Computed values

Q: What does optB86b-vdW give for a bilayer of GaSe-type Ga2SSe (Se-Ga-Ga-S from the bottom) on SnS2 in AbC BaaB stacking (site letters run upward, cations lowercase and anions uppercase, layers constrained to equal in-plane lattice constants) (remark: not checked against measurements; sensitive to the choice of valence shells)?
A: The energy relative to AbC AccA stacking is 8.55 meV per unit cell and the d_int (distance between the layers' facing atomic planes) is 3.128 Å.

Q: What does LDA give for a bilayer of GaSe-type Ga2SSe (S-Ga-Ga-Se from the bottom) on PtSe2 in AbC BaaB stacking (site letters run upward, cations lowercase and anions uppercase, layers constrained to equal in-plane lattice constants) (remark: not checked against measurements)?
A: The energy relative to AbC AccA stacking is -4.32 meV per unit cell, the d_int (distance between the layers' facing atomic planes) is 2.891 Å, the electrostatic potential of the top vacuum region relative to the bottom one is 277.0 mV, the interlayer shear mode of rigid layers is 17.3 cm^-1 and the wavenumber of the rigid-layer breathing mode is 27.4 cm^-1.

Task: estimate the r2SCAN+rVV10 result for a bilayer of GaSe-type Ga2SSe (S-Ga-Ga-Se from the bottom) on HfS2 in AbC BaaB stacking (site letters run upward, cations lowercase and anions uppercase, layers constrained to equal in-plane lattice constants) (remark: not checked against measurements).
Answer: energy relative to AbC AccA stacking 9.70 meV per unit cell, d_int (distance between the layers' facing atomic planes) 3.155 Å, electrostatic potential of the top vacuum region relative to the bottom one 188.2 mV, interlayer shear mode of rigid layers 12.7 cm^-1, wavenumber of the rigid-layer breathing mode 28.1 cm^-1 and transferred electron density Δn (bottom layer → top layer) 0.72 ×10¹² cm⁻²

Q: What does optB86b-vdW give for a bilayer of GaSe-type GaInSe2 (Se-In-Ga-Se from the bottom) on SnSe2 in AbC CbbC stacking (site letters run upward, cations lowercase and anions uppercase, layers constrained to equal in-plane lattice constants) (remark: not checked against measurements; sensitive to the choice of valence shells)?
A: The energy relative to AbC AccA stacking is 85.46 meV per unit cell and the d_int (distance between the layers' facing atomic planes) is 3.743 Å.